Crystal & Space group & System & Theory & Remark & Electronic density of states near the Fermi level (within about 0.4 eV) [states/eV per atom] \\
\hline
AlCu$_2$IrSc$_4$ & R-3m, #166 & Pd$_\text{Cu}$, 1 in 8 & PBEsol & - & 0.620 \\
Ir$_3$MoZr$_4$ & I4/mmm, #139 & - & HSE06 & - & 0.323 \\
AgPdO$_3$ & Cmmm, #65 & - & HSE06 & - & 0.290 \\
A15 Mo$_3$Ge & Pm-3n, #223 & Cu$_\text{Ge}$, 1 in 8 & HSE06 & - & 0.391 \\
GaAuPt$_6$ & P4/mmm, #123 & Ag$_\text{Au}$, 1 in 4 & r2SCAN & - & 0.811 \\
ordered LuTe$_{0.5}$Se$_{0.25}$S$_{0.25}$ & P2/m, #10 & - & HSEsol & - & 0.299 \\
Bi$_4$InBa & F-43m, #216 & - & r²SCAN+SOC & - & 0.436 \\
MnMoV$_2$ & P4/mmm, #123 & Va$_\text{Mo}^{0}$, 32-atom cell & HSEsol & - & 0.524 \\
AlFeMnMoV & R3m, #160 & - & HSE06 & - & 0.371 \\
Ti4SiC2Sb & P-6m2 & neutral Sb-on-Ti antisite (site 1 of 2), 32-atom cell & LAK & - & 0.478 \\
Ru$_7$Zr$_4$Ge$_6$ & Im-3m, #229 & Sb$_\text{Ge}$, 1 in 12 & PBEsol & - & 0.568 \\
MoZr$_2$HfC$_4$ & R3m, #160 & W$_\text{Mo}$, 1 in 4 & HSE06 & doubtful: the cells may differ in a second way, such as a distortion that only some of them made, so their differences needn't come from the stated change & 0.159 \\